Simulation summary

Within PBEsol, the (100) surface of MoRh2Co [I4/mmm] (5.6 Å film) is found to have a specific surface energy of 3.16 J/m². The (001) surface of NiAu8 [I4/mmm] (4.0 Å film) was studied in MACE-MPA-0 (machine-learned potential), where its specific surface energy equals 0.97 J/m². The (001) surface of MnAlSi [P4/nmm] (22.8 Å film) was studied in MACE-MPA-0 (machine-learned potential), where its specific surface energy equals 1.60 J/m². Within HSE06, the (100) surface of Sc2Zn [I4/mmm, #139] (4.9 Å film) (remark: doubtful: it includes the strain energy of another functional's geometry) is found to have a specific surface energy of 1.38 J/m². The (10-10) surface of BaIrO3 [P63mc] (4.9 Å film) was studied in MACE-MPA-0 (machine-learned potential), where its specific surface energy equals 0.54 J/m². Within PBEsol+D3, the (100) surface of Ga3NP2 [I-4m2, #119] (5.5 Å film) (remark: doubtful: it includes the strain energy of another functional's geometry) is found to have a specific surface energy of 1.22 J/m². Within PBEsol, the (100) surface of Fe8Co2Si [C2/m] (6.9 Å film) is found to have a specific surface energy of 3.15 J/m². Within MS-B86bl, the (110) surface of RuPt4Pd [P4/mmm, #123] (3.9 Å film) (remark: doubtful: it includes the strain energy of another functional's geometry) is found to have a specific surface energy of 2.24 J/m².